Compound  Space group  System  Method  Remark  Result
Pd at the Σ13 (431)[-111] symmetric tilt grain boundary in bcc Mo  -  one solute atom per 1.01 nm²  DFT (r2SCAN)  not checked against measurements  solute segregation energy at the as-cleaved fracture surface, no redistribution to more stable sites, relative to a substitutional site in bulk Mo (negative means attraction to the surface) -1.69 eV
amorphous phase of Hf2Si2O5N2  -  reaction Hf-O + H2 → Hf-H + H-O of one molecule with one Hf-O bond, lowest of all such bonds tested  r²SCAN+rVV10  barely checked against measurements; a learned potential made the glass; probably about 0.2 eV too low, to judge by coupled cluster on molecules; the search is unsure in glasses with a metal; the attacked bond doesn't fully break; a higher saddle may lie on the way  ETS (vs. free gas + empty glass) 0.68 eV
Ir(111) slab with a p(2×2) array of O adatoms in threefold fcc positions (¼ monolayer)  -  Cl atom (bonded to Nb; Cl-Nb 2.28 Å; one of 2 alike) of intact adsorbed NbCl5, surface concentration Γ = 0.98 nm⁻²  r²SCAN on r²SCAN+rVV10 geometries  partly dissociated, with a bond stretched by over 18%; at best metastable, as a reacted form is lower; a bond of the surface opens  Cl Bader charge (ground state) -0.49 e; Bader charge of Cl with the core hole (hole charge included) 0.07 e; Bader electrons gained by the adsorbate upon core-hole creation (overestimates the charge transfer) 0.68; CLS_max − CLS_min for Cl 2p3/2 over like atoms (initial state) 0.06 eV
clean platinum (111) surface  -  ordered monolayer of the carboxylic acid C13H10O2 (R-COOH → RCOO* + ½ H2, R = biphenyl-4-yl), 5 × 10¹⁴ molecules/cm², 2 per cell  rev-vdW-DF2  this kind of calculation missed its lab check  film thickness from the topmost atom of the uncoated substrate to the topmost atom of the monolayer, ignoring hydrogen 11.2 Å
interstitially incorporated Pt in amorphous Ta2N  -  largest-void insertion with ionic relaxation, mean of the per-site values  DFT (r2SCAN)  this method missed its lab check; a learned potential made the glass; other atoms move most in some hops; some hops don't start from their lowest state; an estimate, as the glass settled further at some sites; single hops understate the barrier to diffusion  E_sol at the TS of the minimum-barrier hop (vs. bulk Pt) 1.30 eV
otherwise clean (110)-oriented InAs surface  -  reaction SiH3* → SiH2* + H* (decomposition of an adsorbed fragment; the group's H moves to a surface In atom that is two bonds from its site, and its Si atom bonds to a surface As atom that is bonded to its site) at two bonded surface atoms (In-SiH3 and As-H), 1.57 nm² supercell  HSE06-D3(BJ)//r²SCAN+rVV10  not checked against measurements  energy change of the reaction 0.89 eV; energy of reaction to the product, lowest-energy site found 0.69 eV
[WOF(OH)2(H2O)2]/[WF(OH)4(H2O)]⁻ couple in aqueous solution  -  -  PBE0-D3(BJ)/SMD//B3LYP-D4 with 12 explicit outer waters  the method's mean absolute error on like measurements is 0.19 V  standard potential E° vs. SHE -1.23 V
inverse spinel Zn2SnO4  P4122  Fe substitutional on Sn (Fe_Sn)  DD-RSH-CAM  this charge state isn't settled  dNN(Fe–O) at q = +4 1.98 Å; displacement of Fe from the lattice site in charge state +4 0.19 Å; dNN(Fe–O) at q = +2 1.90 Å; displacement of Fe from the lattice site in charge state +2 0.37 Å; dNN(Fe–O) at q = 0 1.95 Å; displacement of Fe from the lattice site in charge state 0 0.12 Å
interstitial Si near the interface of HfO2/SiO2 on Si(001)  -  2.6 Å into the amorphous SiO2 from interface 1, the upper (001) face of Si against SiO2, bonded to 2 O at charge +2, bonded to 1 O + 2 Si at charge -2  HISS  one site in one model; includes a wider rearrangement of the stack; the defect moves or rebonds away from this site; the same calculation in HSE06 missed its lab check  defect effective U parameter centered on charge state 0 1.56 eV
Ni2Al3  P-3m1  suspended 1.15 nm diameter [2-1-10]-oriented nanowire, longitudinal transport at 300 K, one 31-atom Al19Ni12 unit per period  DFT (r2SCAN)  not checked against measurements  G_ball 5.65 G₀; ballistic conductance normalised to cross-sectional area 0.419 ×10¹⁵ S/m²; Sharvin conductance per unit area relative to the bulk value 0.736; conductivity normalised by its bulk value at the same constant τ 0.498
beta-Si3N4  -  Hf substitutional on Si adjacent to a Ge substitutional on Si (Hf_Si–Ge_Si), N↑ − N↓ equivalent to 1 μB at q = -1 and 0 μB at q = -2, higher-lying local minimum at q = -1  DD-r²SCAN  it has rearranged away from the named sites; one charge is never the lowest (negative U)  ΔQ (-1/-2) 15.89 amu^½ Å; ΔR_max between charge states -1 and -2 1.10 Å
gaseous AlMe(NEt2)  -  name: (diethylamido)(methyl)aluminium  G0W0@ωB97X-D3(BJ)//ωB97X-D3(BJ)  not checked against measurements  negative of the energy of occupied level 13 relative to vacuum, counted from the highest, degenerate levels grouped 14.5 eV; negative of the energy of occupied level 14 relative to vacuum, counted from the highest, degenerate levels grouped 15.9 eV; negative of the energy of occupied level 15 relative to vacuum, counted from the highest, degenerate levels grouped 16.5 eV; negative of the energy of occupied level 16 relative to vacuum, counted from the highest, degenerate levels grouped 18.7 eV; negative of the energy of occupied level 17 relative to vacuum, counted from the highest, degenerate levels grouped 20.8 eV; negative of the energy of occupied level 18 relative to vacuum, counted from the highest, degenerate levels grouped 21.8 eV
Nb  Im-3m  shear plane (112), shear direction [11-1], remaining stresses zero  RPBE  -  shear stress (true) at 21% applied shear strain 8.18 GPa; shear stress (true) at 24.5% applied shear strain 9.59 GPa; shear stress (true) at 28% applied shear strain 10.9 GPa
α-cristobalite SiO2(101) with 4.9 single silanols per nm²  -  C atom (in C4H10GaO3; bonded to 2 H, C and Ga; one of 2 alike) of the adsorbed product of the step O-GaEt2* + O3 → O-GaEt(CH2CH2-OOOH)* (earlier: GaEt3 binds at O-H and loses Et as C2H6), coverage 0.61 per nm²  r²SCAN ΔSCF on r²SCAN+rVV10 geometries  not checked against measurements; the product may have lower forms  core-level binding-energy shift of C 1s with respect to C bonded to 2 H, C and Ga in GaEt3 vapor -0.09 eV; initial-state contribution to the C 1s core-level shift relative to C bonded to 2 H, C and Ga in gas-phase GaEt3 0.51 eV; final-state (screening) part of the C 1s shift (relative to C bonded to 2 H, C and Ga in gaseous GaEt3) -0.60 eV
adsorbed SiH3CH3 on the Si-terminated (111) surface of C54-phase TiSi2 at a CH3 precoverage of 10.3 nm⁻²  -  supercell area of 1.36 nm²  r²SCAN+rVV10//rev-vdW-DF2  the same calculation in rev-vdW-DF2 missed its lab check on clean surfaces; the surface itself rearranges; the layer rearranges into a lower form than its reference; the layer has a lower arrangement that the search missed; may include a further rebuilding of the surface  energy of adsorption (negative = exothermic) -0.26 eV
Ti(OH)3-NH2 + HF reaction in water (Ti–N cleavage, cluster model of an oxidized Ti nitride surface)  -  with 3 extra explicit water molecules and 1 M etchant, route where the new group first attaches to the metal  ωB97M-V/SMD//B3LYP-D4  this method missed its lab check; the metal has fewer neighbors than in many solids, so may react far more easily than its film; the metal may hold too few waters; ωB97M-V's barriers on metals are below measured ones  gas-phase electronic contribution to the activation free energy at 25 °C 26.2 kJ mol⁻¹; implicit solvation term in ΔG‡ (25 °C) 9.6 kJ mol⁻¹; ΔZPE‡ at 25 °C -3.8 kJ mol⁻¹; thermal correction to ΔH‡ at 25 °C (ZPE not included) -1.4 kJ mol⁻¹; −TΔ‡S (25 °C) 2.3 kJ mol⁻¹
(110) SrTiO3/SrHfO3 perovskite SL  -  alternating 1 and 3 cation planes, zero stress, space group P21  r²SCAN+rVV10  not checked against measurements  effective number of nearest neighbors around Ti 5.3; maximum displacement d_max of Ti from its ideal site 0.16 Å; mean bond distance around Hf 2.071 Å; shortest bond distance involving hafnium 2.057 Å; effective number of nearest neighbors around Hf 6; maximum displacement d_max of Hf from its ideal site 0.05 Å
anatase (TiO2)  -  Y substitutional on Ti adjacent to a F substitutional on O (Y_Ti–F_O), charge +1, spin 1/2, about C2v symmetry, nucleus: Ti with 6 O at 1.82 to 2.14 Å, 2.14 Å from the atom with the most spin, mean of 2 alike  r²SCAN on HSE06 geometries  a lower, rearranged state exists  ⁴⁷Ti quadrupolar coupling constant 27.9 MHz; ∫(ρ↑ − ρ↓) dV over the atom's Voronoi cell -0.021 electrons
the reaction RuCl2(CO)3* → RuCl2(CO)2* + CO* on Ru/Si-terminated CsCl-type RuSi(110) precovered with 16.5 Ru per nm²  -  0.97 nm² cell  harmonic transition-state theory on r²SCAN+rVV10//rev-vdW-DF2  the same calculation in rev-vdW-DF2 missed its lab check on clean surfaces' barriers; the surface itself rearranges; the program warned about an electronic state; may be too fast, as any rise to the separated fragments isn't counted  log10 of the reactive uptake coefficient per gas-surface collision at T = 300 °C 0.0
reaction Hf(CH3O)(MeCp)2(CH3)* + H* → Hf(CH3O)(MeCp)2* + CH4* on Hf/N-terminated HfN(100)  -  -  harmonic transition-state theory on r²SCAN+rVV10//rev-vdW-DF2  the same calculation in rev-vdW-DF2 missed its lab check on barriers; the barrier may be far too high, as the path may not begin at the reactant's lowest pose  log₁₀(k1/s⁻¹), forward step, per site with θ = 1 for each adsorbed reactant, T = 200 °C -15.2; log₁₀(k1/s⁻¹), forward step, per site with θ = 1 for each adsorbed reactant, T = 300 °C -10.5; log₁₀(k1/s⁻¹), forward step, per site with θ = 1 for each adsorbed reactant, T = 400 °C -7.3; log10 of the site-normalized backward rate constant in s⁻¹ at unit coverages, 300 °C -7.8
homogeneous gas-phase protolytic reaction between TiCl3F and HCl producing TiCl4 and HF  -  -  ωB97M-V//ωB97X-D3(BJ)  this method missed its lab check on activation energies  activation enthalpy at 298 K relative to the separated reactants on the singlet surface 60.3 kJ mol⁻¹
monoclinic HfO2  P21/c  S substitutional on O adjacent to a La substitutional on Hf (S_O–La_Hf), O site (3 × Hf, 2.04–2.14 Å), q = +1  DFT (r2SCAN)  -  net Bader charge of one oxygen atom located 2.4 Å from the center of the defect, for the lower-valued of 2 kinds of site there -1.35 e; Bader charge of one O atom 2.4 Å from the defect center (higher value of the 2 types at that distance) -1.29 e; net Bader charge of one oxygen atom located 2.6 Å from the centre of the defect -1.34 e; average net Bader charge of 2 hafnium atoms at a distance of 2.6 Å from the defect centre 2.54 e; net Bader charge of one oxygen atom located 2.8 Å from the centre of the defect -1.28 e; net Bader charge of one oxygen atom located 2.9 Å from the center of the defect, for the lower-valued of 2 kinds of site there -1.29 e
amorphous InGaZnO_x (In/Ga/Zn molar ratio 1/1/4)  -  O atom (bonded to 4 Zn; 2.82 Å from the defect) at an O vacancy with one H 2.9 Å away (charge -1; as H on metal; the missing O was bonded to 4 Zn; the metals nearest to the vacant site are Zn at 1.1 Å, Zn at 1.6 Å, Zn at 2.2 Å, Zn at 3.2 Å and Zn at 3.3 Å)  HSE06 on r²SCAN geometries  such values missed their lab check; a learned potential made the glass; metals trap two of the electrons, and in HSE06 such forms are almost never as stable as charge +1; includes a lasting rearrangement of the glass; the sign means little, as η is near 1  ¹⁷O quadrupole coupling constant (C_Q) 0.89 MHz
amorphous InGaZnO4  -  17 O atoms (those within 4 Å of the defect) at an O vacancy with one H 2.6 Å away (charge -1; as H on metal; the missing O was bonded to 1 In, 1 Ga and 1 Zn; the metals nearest to the vacant site are In at 1.5 Å, Ga at 1.6 Å, Ga at 2.6 Å, Ga at 3.5 Å and Ga at 3.6 Å)  DFT (r2SCAN)  not checked against measurements; a learned potential made the glass; the structure isn't a minimum in HSE06; metals trap two of the electrons, and in HSE06 such forms are almost never as stable as charge +1; without the cell's charged background, about 0.2 eV higher per unit of positive charge  average initial-state O 1s BE shift vs. the same atoms in the defect-free cell -0.21 eV